Crystal, System, Functional, Remark, Result
reaction Co(tmeda)* → Co* + tmeda* on Al/Co-terminated CoAl(110), tmeda: tetramethylethylenediamine, optB88-vdW//rev-vdW-DF2, the same calculation in rev-vdW-DF2 missed its lab check; the program warned about an electronic state; no saddle was found on the path, "barrier along the proposed path, relative to the adsorbed reactant 1.45 eV"
"OH/H2O-terminated GaN(0001) (3:1, one ligand on every top Ga) after HF adsorption at 1.0 nm⁻²", lateral cell area of 1.05 nm², r²SCAN+rVV10, the polar slab has an unscreened field; the starting surface has a lower form, mean QTAIM (Bader) atomic charge of added F bonded to 1 Ga -0.77 e; mean F-Ga bond length for added F bonded to 1 Ga 1.797 Å
Si2N2O in non-crystalline form, "one Ar atom, lowest-energy solute site in one amorphous cell, centred 2.42 Å from the nearest atom of the solute-free host, minimum solute–host separation r(Ar–O) = 2.61 Å", rev-vdW-DF2 on r²SCAN+rVV10 geometries, not checked against measurements; a learned potential made the glass, "solution energy (relative to the free gas, negative if bound) 1.00 eV"
low-density a-InGaZnO4 model with ρ = 4.75 g·cm⁻³, "Zn atom (bonded to 4 O at 1.90 to 1.98 Å), undefected host, quenched structure no. 4", LAK on r²SCAN geometries, such values missed their lab check; a learned potential made the glass, ⁶⁷Zn NMR quadrupolar coupling parameter C_Q -5.8 MHz
amorphous In-Ga-Zn oxide (In:Ga:Zn = 3:1:1), "O atom (neighbours Zn at 1.95 Å (which has 4 O), Zn at 1.96 Å (4 O), Zn at 2.05 Å (4 O), In at 2.23 Å (6 O); 2.9 Å from the defect) at an O vacancy (charge +2; the missing O was bonded to 2 In and 2 Zn; nearest metals In at 2.0 Å, Zn at 2.3 Å, Zn at 2.3 Å, In at 3.0 Å and Zn at 3.4 Å)", r2SCAN meta-GGA, "not checked against measurements; a learned potential made the glass; includes a lasting rearrangement of the glass; without the cell's charged background, about 0.2 eV higher per unit of positive charge; with the core hole its sign may differ", "O 1s binding energy shift in the initial-state approximation, relative to the O mean in the pristine film 0.61 eV; initial-state chemical shift of the O 1s XPS binding energy from the same atom's defect-free value 0.76 eV"
production of GeH3⁻ plus TiCl3 by dissociative attachment of a free electron to vapor-phase Ti(GeH3)Cl3, -, ωB97M-V//ωB97X-D3(BJ), not checked against measurements, thermochemical threshold at 0 K -0.17 eV
a-InGaO (In:Ga = 3:1), "O atom (bonded to 3 In and 1 Ga; 2.81 Å from the defect) at an O vacancy holding one H (charge +1; as H on metal; the missing O was bonded to 3 In and 1 Ga; nearest metals Ga at 1.8 Å, In at 2.3 Å, In at 2.4 Å, In at 2.8 Å and In at 3.7 Å)", HSE06 on r²SCAN geometries, such values missed their lab check; a learned potential made the glass, NQCC C_Q for ¹⁷O 2.74 MHz
interstitial molecular N2 in amorphous indium zinc oxide (In:Zn = 1:2), "site next to a void, relaxing at q = 0 to an N2 molecule with no N–metal bonds, Fermi level at the CBM, referenced to gas-phase N2", HSE06 hybrid DFT, a learned potential made the glass; not checked against measurements; without dispersion; one site in one model, formation energy in charge state 0 1.12 eV
am-Ga2O3, "O atom (bonded to 3 Ga; 3.30 Å from the defect) at an O vacancy (charge 0; the missing O was bonded to 3 Ga; nearest metals Ga at 1.4 Å, Ga at 1.6 Å, Ga at 2.1 Å, Ga at 3.0 Å and Ga at 3.4 Å)", r2SCAN meta-GGA, such values missed their lab check; a learned potential made the glass, NQCC C_Q for ¹⁷O 6.22 MHz; quadrupole asymmetry parameter η 0.35
gas-phase reaction Co(acac)2 → Co(CH3C(O)CHCO)(acac) + CH3, acac: acetylacetonate, r²SCAN+rVV10//PBE0-D3(BJ), not checked against measurements; a ground state's spin is unsure, ΔH_298K of reaction 297.8 kJ/mol
amorphous In-Ga-Zn oxide (In:Ga:Zn = 2:1:1), "15 non-hydroxyl O atoms (those within 4 Å of the defect) at interstitial H (charge +1; as a hydroxyl; nearest metals Zn at 2.5 Å, Ga at 2.5 Å, In at 2.6 Å, Ga at 2.7 Å and In at 2.8 Å)", r2SCAN meta-GGA, "not checked against measurements; a learned potential made the glass; without the cell's charged background, about 0.2 eV higher per unit of positive charge", mean initial-state ΔEB(O 1s) relative to the same atoms with no defect 0.01 eV
rock-salt-structured MgO with Mg-site Be substitution (1 in 16 f.u.), "(111) film clamped to the lattice of VN, space group Cm, pseudocubic axes a ≤ b ≤ c", PBEsol on r²SCAN+rVV10 geometries, not checked against measurements, mean Mg Born charge Z* parallel to a 1.95 e; mean Mg BEC along b 1.95 e; mean Born effective charge Z*cc of Mg 1.95 e; mean Be Born charge Z* parallel to a 2.06 e; mean Be BEC along b 2.06 e; mean Born effective charge Z*cc of Be 2.05 e
non-crystalline Al2O3 with 7.2 surface OH groups per square nanometer, "reaction [C4H11O3Si]* + Mo(CO)6 → [C4H11O3Si]Mo(CO)5* + CO at a full inhibitor layer of butyltrihydroxysilane (bound by Si(nBu)(OH)3 + OH* → SiC4H11O3* + H2O; 3.6 per nm²), 1.11 nm² periodic slab, gas held at 10 Pa", transition-state theory on r²SCAN+rVV10, not checked against measurements; one patch of a glass that a learned potential made; the reference layer relaxed to a lower form; the slab has a lower form; with estimated vibrations, log10[k(250 °C)/s⁻¹] for the adsorbed precursor state reacting -10.6
non-crystalline HfO2 carrying 6.7 OH per nm² of surface, "surface O atom (bonded to H and Hf, and to Al of the adsorbate; donating an H bond to O; 1.3 Å below the adsorbate-free surface's top heavy atom) beside intact adsorbed AlEt3, coverage 0.84 × 10¹⁴ cm⁻²", PBEsol ΔSCF on r²SCAN+rVV10 geometries, "its lab check passed, but had no case like this; one small patch, and a learned potential made the glass", binding energy Eb of the oxygen 1s level with respect to the vacuum level of the surface without adsorbates (calibrated to one measured line) 535.96 eV; O 1s binding energy shift relative to the substrate peak 1.45 eV
anatase TiO2 with 3 Ga for Ti and 1 interstitial Ga in 16 formula units, "lowest arrangement found, stress-free, space group P1", r²SCAN+rVV10, not checked against measurements, effective CN of Ga atoms 5.6; maximum O displacement from the ideal position 0.30 Å
ferroelectric t-BaTiO3(001) (P4mm) between (001)-oriented vanadium plates with no voltage across them, "17 cation planes thick, ending in TiO2, bcc V strained to fit the film, abrupt single-domain model, planes counted from the interface that the polarization points away from", r²SCAN+rVV10, not checked against measurements; the electrode is strained by up to 5.9%, out-of-plane polar cation–anion displacement δz in cation plane 1 0.18 Å; out-of-plane polar cation–anion displacement δz in cation plane 2 0.12 Å; out-of-plane polar cation–anion displacement δz in cation plane 3 0.14 Å; out-of-plane polar cation–anion displacement δz in cation plane 4 0.12 Å; out-of-plane polar cation–anion displacement δz in cation plane 5 0.13 Å; out-of-plane polar cation–anion displacement δz in cation plane 6 0.12 Å
amorphous In-Ga-Zn oxide (In:Ga:Zn = 4:2:3), "In atom (bonded to 5 O; to 6 O without the defect; 3.82 Å from the defect) at an O vacancy (charge +2; the missing O was bonded to 2 In, 1 Ga and 1 Zn; nearest metals Zn at 2.0 Å, In at 2.3 Å, In at 2.4 Å, Ga at 2.5 Å and Ga at 2.7 Å)", HSE06 on r²SCAN geometries, "such values missed their lab check, which had only other elements; a learned potential made the glass", nuclear quadrupole interaction constant C_Q(¹¹⁵In) 280 MHz
ZnO (zinc oxide), "Ni at the Zn position, defect charge +1, spin magnetic moment 3 μB", HSE06 hybrid DFT, -, nearest-neighbor Ni–O distance (4 O atoms) 1.87 Å; spring constant along the Ni–O axis for each of the 4 nearest O atoms 8.7 eV/Å²
[RhCl6]3− in water, "octahedral, spin multiplicity 1", ωB97M-V/SMD//B3LYP-D4 with no outer waters, -, intrinsic atomic orbital (IAO) charge of the Rh atom 0.91 e; average IAO charge per Cl ligand -0.65 e
clean TiN(100) surface, "reaction [C4H9S]* + W(CO)6 → [C4H9S]W(CO)5* + CO at a full inhibitor layer of butanethiol (bound by BuSH → C4H9S* + ½ H2; 5.6 per nm²), less one molecule per cell,, 1.78 nm² periodic slab, gas held at 10 Pa", transition-state theory on rev-vdW-DF2//r²SCAN+rVV10, not checked against measurements; a higher saddle may lie on the way; an unconfirmed saddle; the reference layer relaxed to a lower form; with estimated vibrations, log10 of the reactive sticking coefficient at 250 °C -33.7
a single Ir adatom on Ti(0001) under 1.5% of biaxial compression, -, transition-state theory on r²SCAN+rVV10 with PBEsol's prefactor, not checked against measurements, "surface-diffusion hop rate per path, lowest-barrier direction, 25 °C 2.8e+07 s⁻¹; surface-diffusion hop rate per path, lowest-barrier direction, 100 °C 2.7e+08 s⁻¹; surface-diffusion hop rate per path, lowest-barrier direction, 250 °C 3.5e+09 s⁻¹; surface-diffusion hop rate per path, lowest-barrier direction, 400 °C 1.5e+10 s⁻¹"
S substituting for Ir at the Σ3 (111)[1-10] symmetric tilt grain boundary in IrAl with the CsCl structure, solute concentration at the boundary of 1 atom/0.62 nm², DFT (PBEsol), not checked against measurements; the solute relaxes over 1 Å off that site, energy of the solute at its most stable segregation site minus that on a substitutional site in bulk IrAl -2.24 eV
NH3(ad) → NH2(ad) + H(ad) on Cp/Mo(110) (Cp precoverage 1.7 × 10¹⁴ cm⁻²), simulation cell of 1.75 nm² in the surface plane, harmonic transition-state theory on optB88-vdW//rev-vdW-DF2, the same calculation in rev-vdW-DF2 missed its lab check on clean surfaces' barriers; any barrier to entering the layer is left out, "log10 of the reactive sticking coefficient at 300 °C, neglecting site blocking by the layer -1.3"
uncovered (111) face of copper, "O atom (bonded to O, and to 2 Cu of the surface; one of 2 alike) of intact adsorbed O3, coverage 1.14 × 10¹⁴ cm⁻²", PBEsol ΔSCF on r²SCAN+rVV10 geometries, "not checked against measurements; at best metastable, as a reacted form is lower", "O 1s XPS BE shift (ref. O bonded to O in O3 gas, adsorbate-free surface WF added) -5.89 eV"